DFT results

Task: estimate the DFT (r2SCAN) result for CuF₃ in Fd3̄m, No. 227.
Answer: mass per unit volume 3.25 g/cc, E_hull (compound itself excluded from the hull) 26 meV per atom and atomisation energy per atom 3.27 eV per atom

Q: What does r²SCAN+rVV10 give for LuOBr in Pmmn?
A: The mass per unit volume is 6.69 g/cc, the E_hull (compound itself excluded from the hull) is 38 meV per atom and the atomisation energy per atom is 6.11 eV per atom.

Task: estimate the DFT (r2SCAN) result for LaNiMn₂O₆ in Immm, No. 71.
Answer: mass per unit volume 6.31 g/cc, E_hull (compound itself excluded from the hull) 113 meV per atom, atomisation energy per atom 5.48 eV per atom and density of states at the Fermi level 0.11 per eV per atom

Task: estimate the r²SCAN+U result for Na5Mn24O48 in P4/m.
Answer: mass per unit volume 4.40 g/cc, E_hull (compound itself excluded from the hull) 10 meV per atom and density of states at the Fermi level 0.27 per eV per atom

Task: estimate the r²SCAN+U+rVV10 result for NbVF6 in I4/mmm.
Answer: mass per unit volume 3.28 g/cc and E_hull (compound itself excluded from the hull) 21 meV per atom

Q: What does DFT (r2SCAN) give for Cs2NbPb2Sn3 in Cmcm?
A: The mass per unit volume is 5.23 g/cc, the E_hull (compound itself excluded from the hull) is 95 meV per atom, the atomisation energy per atom is 3.10 eV per atom and the density of states at the Fermi level is 0.57 per eV per atom.

Q: What does DFT (r2SCAN) give for K₄La₇Cl₂₅ in Pm, No. 6?
A: The mass per unit volume is 3.35 g/cc, the E_hull (compound itself excluded from the hull) is 20 meV per atom and the atomisation energy per atom is 4.43 eV per atom.

Experimentally, PbBr2 (Pnma) has a cohesive energy of 2.42 eV per atom (heats of formation). Experimentally, PbBr2 (orthorhombic, Pnma) has a density of 6.69 g/cm³ (298 K).
Task: estimate the DFT (r2SCAN) result for PbBr₂ in Fm3̄m, No. 225.
Answer: mass per unit volume 6.09 g/cc, E_hull (compound itself excluded from the hull) 40 meV per atom and atomisation energy per atom 2.86 eV per atom